SiGe3 (I-42d) / revTPSS (remark: doubtful: it includes the strain energy of another functional's geometry) / E_form 0.02 eV atom⁻¹
CdZnS2 (P-4m2) / r2SCAN meta-GGA / E_form -0.89 eV atom⁻¹
Hf2WTiTe8 (C2/m) / r2SCAN+rVV10 / E_form -0.63 eV atom⁻¹
Na2ZnPH (P21/m) / DFT-LDA (remark: doubtful: it includes the strain energy of another functional's geometry) / E_form -0.36 eV atom⁻¹